{"compound": "initially bare Pt(110), after adsorbing 1.1 Cl per nm²", "system": "0.87 nm² cell", "method": "r2SCAN+rVV10", "remark": "from a provisional projection; its electronic state is in doubt; r2SCAN+rVV10's magnetism here may be an artefact", "baseline mean ICOHP per surviving Pt–Pt back bond, prior to modification, surface Pt that goes on to bond 1 added Cl [eV]": -1.25, "average back-bond ICOHP to Pt after surface modification (unbroken bonds, surface Pt with 1 added Cl) [eV]": -1.15}